First-principles data

B19 AuCd (No. 51) by r2SCAN + SOC (remark: not checked against measurements) -> product of bulk resistivity and electron mean free path for current along a, with constant mean free path 9.01 ×10⁻¹⁶ Ω m², ρ₀λ product along b (constant mean free path approximation) 9.50 ×10⁻¹⁶ Ω m², ρλ along the c axis at constant λ 9.86 ×10⁻¹⁶ Ω m², product of bulk resistivity and electron mean free path, averaged over current directions, with constant mean free path 9.45 ×10⁻¹⁶ Ω m²
molybdenum borocarbide (No. 63), r2SCAN-optimized geometry with lattice parameters c < a < b by LAK (remark: the lattice has imaginary phonons at 295 K in one or more functionals) -> product of bulk resistivity and electron mean free path for current along a, with constant mean free path 8.68 ×10⁻¹⁶ Ω m², ρ₀λ product along b (constant mean free path approximation) 23.1 ×10⁻¹⁶ Ω m², ρλ along the c axis at constant λ 9.07 ×10⁻¹⁶ Ω m², ρλ product (constant mean free path, from the direction-averaged conductivity) 11.2 ×10⁻¹⁶ Ω m²
BaSn5 (No. 191), r2SCAN-relaxed structure by DFT (PBEsol) -> product of bulk resistivity and electron mean free path for current along a, with constant mean free path 10.1 ×10⁻¹⁶ Ω m², ρλ along the c axis at constant λ 32.0 ×10⁻¹⁶ Ω m², ρλ product (constant mean free path, from the direction-averaged conductivity) 13.0 ×10⁻¹⁶ Ω m²
YRuGa3 (No. 221), r2SCAN-relaxed structure by DFT (r2SCAN) -> ρ₀ × λ, isotropic constant electron mean free path 21.6 ×10⁻¹⁶ Ω m²
Li2La2Si3 (No. 63), relaxed using the r2SCAN functional, a the shortest axis and b the longest by hybrid DFT (HSE06) -> product of bulk resistivity and electron mean free path for current along a, with constant mean free path 66.4 ×10⁻¹⁶ Ω m², ρ₀λ product along b (constant mean free path approximation) 166 ×10⁻¹⁶ Ω m², ρλ along the c axis at constant λ 68.9 ×10⁻¹⁶ Ω m², ρλ product (constant mean free path, from the direction-averaged conductivity) 84.3 ×10⁻¹⁶ Ω m²
ScCuGe (No. 189), r2SCAN-relaxed structure by r2SCAN + SOC -> product of bulk resistivity and electron mean free path for current along a, with constant mean free path 83.1 ×10⁻¹⁶ Ω m², ρλ along the c axis at constant λ 33.9 ×10⁻¹⁶ Ω m², ρλ product (constant mean free path, from the direction-averaged conductivity) 56.0 ×10⁻¹⁶ Ω m²
CaPd5 (No. 191), r2SCAN-relaxed structure by DFT (r2SCAN) -> product of bulk resistivity and electron mean free path for current along a, with constant mean free path 12.2 ×10⁻¹⁶ Ω m², ρλ along the c axis at constant λ 6.70 ×10⁻¹⁶ Ω m², ρλ product (constant mean free path, from the direction-averaged conductivity) 9.60 ×10⁻¹⁶ Ω m²
SrPt2As2 (P21/c), r2SCAN structure, axes b < c < a by hybrid DFT (HSE06) -> ρλ product (constant mean free path, from the direction-averaged conductivity) 21.8 ×10⁻¹⁶ Ω m²